{"formula": "tetragonal Pd₄Se(001) slab", "sg": "#114", "case": "thickness t = 8.5 Å", "xc": "r2SCAN", "surface energy [J/m2]": 1.27}
{"formula": "tetragonal SnTiO₄(110) slab", "sg": "#109", "case": "thickness t = 4.7 Å", "xc": "PBE", "surface energy [J/m2]": 0.76}
{"formula": "hexagonal ScAuGe(112̄0) slab", "sg": "#186", "case": "thickness t = 6.5 Å", "xc": "r2SCAN+SOC", "remark": "doubtful: it includes the strain energy of another functional's geometry", "surface energy [J/m2]": 1.46}
{"formula": "bcc Fe(110) slab", "case": "thickness t = 17.7 Å", "xc": "PBE", "remark": "doubtful: it includes the strain energy of another functional's geometry", "surface energy [J/m2]": 2.45, "observed": "Fe (Im-3m): mean surface energy = 2 J/m² (rounded value)"}
{"formula": "hcp Li", "sg": "P63/mmc", "case": "(0001) surface, 7.6 Å film", "xc": "MEAM (force field)", "surface energy [J/m2]": 0.37}
{"formula": "WZ InP(112̄0) slab", "case": "thickness t = 14.7 Å", "xc": "PBEsol", "remark": "doubtful: it includes the strain energy of another functional's geometry", "surface energy [J/m2]": 0.61, "observed": "InP (F-43m): surface energy = 0.86 J/m² (single crystal, (110) face, indentation bend fracture)"}
{"formula": "orthorhombic TiSiO₄(010) slab", "sg": "#31", "case": "thickness t = 9.0 Å", "xc": "r2SCAN", "remark": "doubtful: it includes the strain energy of another functional's geometry", "surface energy [J/m2]": 0.87}
{"formula": "PtNiGeSi", "sg": "P4mm", "case": "(110) surface, 7.1 Å film", "xc": "revPBE", "remark": "doubtful: it includes the strain energy of another functional's geometry", "surface energy [J/m2]": 0.71}